Simulation summary

| Compound | Case | Theory | Remark | Result |
|---|---|---|---|---|
| methylated a-SiO₂ (SiOCH model) with 2.8 Si-CH₃ and 1.4 OH per nm² | reaction Co(CO)3(NO) → Co(CO)2(NO)* + CO at a full inhibitor layer of (dimethylamino)trimethylsilane (bound by SiMe3(NMe2) + H* → SiC3H9* + C2H7N; 0.7 per nm²), supercell area of 1.45 nm² | r2SCAN+rVV10 | not checked against measurements; one patch of a glass that a learned potential made; the slab may have a lower form | ΔEr for forming the adsorbed products from the non-interacting reactants 0.93 eV; ΔE, separated reactants → separated products 1.10 eV |
| a-HfO₂ with a surface OH coverage of 6.7 per nm² | reaction [C6H5FN]* + HfCl4 → Cl* + [C6H5FN]HfCl3 at a full inhibitor layer of FC6H4NH2 (bound by FC6H4NH2 + OH* → C6H5NF* + H2O; 3.3 per nm²), less one molecule per cell,, supercell area of 1.19 nm² | rev-vdW-DF2//r2SCAN+rVV10 | not checked against measurements; one patch of a glass that a learned potential made | ΔE, separated reactants → separated products -0.05 eV |
| TiN(111), with a full layer of O in the places of the next N, and H on one O in three, carrying the product of O-H* + MoO2Br2 → O-MoO2Br* + HBr | reaction MoO2Br* + H2 → MoHOBr(OH)*, 0.93 nm² cell | optB88-vdW//r2SCAN+rVV10 | not checked against measurements; other bonds change too; the reference surface relaxed to a lower form | ΔEr for forming the adsorbed products from the non-interacting reactants 0.28 eV |
| bare W(110) surface | reaction HfCp(NMe2)3 → Hf(C5H5)(NMe2)2* + NMe2* (HfCp(NMe2)3 = (cyclopentadienyl)tris(dimethylamido)hafnium) at a full inhibitor layer of (dimethylamino)dimethyl(octyl)silane (bound by SiMe2(nOct)(NMe2) → SiC11H26N* + CH3*; 1.3 per nm²), supercell area of 1.48 nm² | r2SCAN+rVV10 | not checked against measurements; the inhibitors move aside, over an unknown barrier | ΔEr for forming the adsorbed products from the non-interacting reactants 0.74 eV |
| bare Ru(0001) | reaction Ru(acac)3 → C15H20O6Ru* + H* (by C-H scission; Ru(acac)3 = tris(acetylacetonato)ruthenium) at a full inhibitor layer of acetic acid (bound by AcOH → C2H3O2* + ½ H2; 7.6 per nm²), 1.57 nm² cell | optB88-vdW//r2SCAN+rVV10 | not checked against measurements; a product has no bond to the surface, and might desorb; the inhibitors move aside, over an unknown barrier | ΔEr for forming the adsorbed products from the non-interacting reactants 0.63 eV |
| bare Cu(111) surface | reaction RuO4 → RuO3* + O* at a full inhibitor layer of butyltrihydroxysilane (bound by Si(nBu)(OH)3 → SiC4H11O3* + ½ H2; 5.4 per nm²), supercell area of 1.48 nm² | optB88-vdW//r2SCAN+rVV10 | not checked against measurements; the inhibitors move aside, over an unknown barrier; the reference layer relaxed to a lower form | ΔEr for forming the adsorbed products from the non-interacting reactants 2.57 eV |
| Si₀.₅Ge₀.₅(100)(2×1) at 1 ML H coverage (one H on each dimer atom) | reaction Ge-H* + MoOCl4 → Ge-MoOCl3* + HCl, supercell area of 1.22 nm² | HSE06-D3(BJ)//r2SCAN+rVV10 | not checked against measurements; its electronic state is in doubt; one random arrangement of the alloy | ΔEr for forming the adsorbed products from the non-interacting reactants -0.86 eV; ΔE, separated reactants → separated products -0.63 eV; by-product desorption energy 0.23 eV |